Simulation summary

* diamond cubic Si in Fd-3m, F in an interstitial position next to O in an interstitial position, charge 0, spin 1/2, about Cs symmetry, nucleus: F with 1 Si at 1.63 Å, part of the defect, 2.4 Å from the atom with the most spin: HSE06 (remark: this charge is never the stable one) site spin magnetisation (Voronoi-cell integration) 0.032 electrons, s-orbital spin population in the atom's PAW sphere 0.003 electrons, integrated p spin density inside the atomic PAW sphere 0.013 electrons